elpasolite Cs₂KEuF₆ was studied in DFT (r2SCAN), where its ΔE to next VB (same spin) equals 0.00 eV and its E_VBM − E_VBM(opposite spin) equals 2.09 eV. GdCoH6 (space group R-3m) was studied in DFT (r2SCAN), where its V/N equals 8 Å3/atom. Within hybrid DFT (HSE06), monoclinic Li₂ScBr₅ (space group Cm, #8) is found to have a calculated min. direct gap of 4.75 eV and a calculated E_gap with SO coupling of 4.55 eV. Within r2SCAN+rVV10, Ba2ErInS5 (space group Cmc21) is found to have a number of 3p electrons per sulfur atom in filled states of 5.0 and an occupied S 3p band centre relative to the VBM of -1.52 eV. tetragonal CrNi₆Ga (space group P4/mmm, #123) was studied in DFT (r2SCAN), where its μ0M equals 0.18 T and its spin polarization of the density of states at the Fermi level equals 79 %. hexagonal MnPdCu₆ (space group P-6m2, #187) was studied in DFT (r2SCAN), where its interband contribution to ε2 at 3 eV equals 10 and its interband contribution to ε2 at 5 eV equals 5.2. FePtSnO6 (space group P42nm) was studied in r2SCAN+U, where its 3d-projected local density of states at the Fermi level per eV per iron atom equals 0.069, its 5d-projected local density of states at the Fermi level per eV per platinum atom equals 0.70, its 5s-projected local density of states at the Fermi level per eV per tin atom equals 0.004, its 5p-projected local density of states at the Fermi level per eV per tin atom equals 0.019 and its 2p-projected local density of states at the Fermi level per eV per oxygen atom equals 0.22. monoclinic C₈H₁₈N₄O₃ (space group C2/c, #15) was studied in r2SCAN+SOC, where its r²SCAN bandgap including SOC equals 5.17 eV. orthorhombic HoAsS (space group Pnma, #62) was studied in DFT (r2SCAN), where its interband contribution to ε2 at 0.5 eV equals 27, its interband contribution to ε2 at 0.75 eV equals 31, its interband contribution to ε2 at 1 eV equals 24, its interband contribution to ε2 at 1.25 eV equals 21, its interband contribution to ε2 at 1.5 eV equals 27 and its interband contribution to ε2 at 2 eV equals 13. Within r2SCAN+rVV10, triclinic C₈H₆N₆O₅ (space group P-1, #2) is found to have an electron effective mass me* at 9° to [101] of 3.0 mₑ, an electron effective mass m* along a direction tilted 25° from the reciprocal axis a* of 6.5 mₑ and an electron effective mass m* along a direction tilted 10° from the reciprocal axis b* of 13 mₑ. Within r2SCAN+rVV10, triclinic K₆InBi₃ (space group P-1, #2) is found to have a ΔHf of -0.5 eV atom⁻¹. tetragonal Ca₂PdH₆ (space group I4/mmm, #139) was studied in DFT (r2SCAN), where its mean atoms-in-molecules (AIM) basin volume for Ca equals 12.9 Å3, its mean atoms-in-molecules (AIM) basin volume for Pd equals 18.8 Å3 and its mean atoms-in-molecules (AIM) basin volume for H equals 7.5 Å3. ZrTaMn2Ir2Al2 (space group P-4m2) was studied in DFT (r2SCAN), where its absorption cross section per unit volume of a small sphere in water from 400 to 700 nm equals 11 μm²/μm³ and its absorption cross section per unit volume of a small sphere in water from 700 to 1350 nm equals 5.0 μm²/μm³. Within DFT (r2SCAN), TaNiRuPt (space group Pmmm) is found to have an interband contribution to ε2 at 0.5 eV of 27, an interband contribution to ε2 at 0.75 eV of 29, an interband contribution to ε2 at 1 eV of 28, an interband contribution to ε2 at 1.25 eV of 35, an interband contribution to ε2 at 1.5 eV of 37 and an interband contribution to ε2 at 2 eV of 42. Within DFT (r2SCAN), HfTi3In2C2 (space group P3m1) is found to have a ⟨ε2^inter⟩ (800–2500 nm) of 24. orthorhombic Sr₅Sb₄ (space group Cmce, #64) was studied in r2SCAN+rVV10 shifted to the HSE06 gap, where its calculated absorption onset relative to the band gap equals 0.43 eV, its direct-transition absorption onset at α = 10 × 10⁴ cm⁻¹ equals 2.32 eV, its α_dir(589 nm) equals 5.4 per μm and its theoretical maximum power conversion efficiency of a 0.5 μm thick solar cell from direct absorption equals 12.8 %. tetragonal Y₂PdPt₃Si₄ (space group P-4m2, #115) was studied in DFT (r2SCAN), where its density of states at the Fermi level equals 0.43 per eV per atom. Within DFT (r2SCAN), cubic HfFe₄Al (space group F-43m, #216) is found to have a magnetic moment on the hafnium atom of -0.52 μB, a magnetic moment on the iron atom of 2.25 μB and a magnetic moment on the aluminum atom of -0.15 μB. Within r2SCAN+rVV10, Ca3SnI2 (space group Immm) is found to have a VB1–VB2 splitting of 0.83 eV. Within DFT (r2SCAN), Ca3PdAl3 (space group C2/m) is found to have a mean atoms-in-molecules (AIM) basin volume for Ca of 15.9 Å3, a mean atoms-in-molecules (AIM) basin volume for Pd of 36.1 Å3 and a mean atoms-in-molecules (AIM) basin volume for Al of 30.3 Å3. monoclinic Rb₂SrPaS₄ (space group P2/m, #10) was studied in r2SCAN+rVV10 shifted to the HSE06 gap, where its static refractive index n(0) equals 2.03, its ε∞ equals 4.13, its real part of the complex refractive index at 589 nm equals 2.17, its birefringence in the long-wavelength limit equals 0.099, its birefringence value (Δn) at λ = 589 nm equals 0.204 and its direct-transition absorption onset at α = 1 × 10⁴ cm⁻¹ equals 2.13 eV. rhombohedral Sc₄Ir₃Zn (space group R-3m, #166) was studied in DFT (r2SCAN), where its ΔHf equals -1.0 eV atom⁻¹. Within hybrid DFT (HSE06), monoclinic Ag₃SnCl₂F₆ (space group C2/m, #12) is found to have a max abs(m) in Ag atomic spheres of 0.37 μB and a max abs(m) in Cl atomic spheres of 0.12 μB. Within r2SCAN+rVV10, LiGaCl4 (space group I-4) is found to have a VB1–VB2 splitting of 0.00 eV.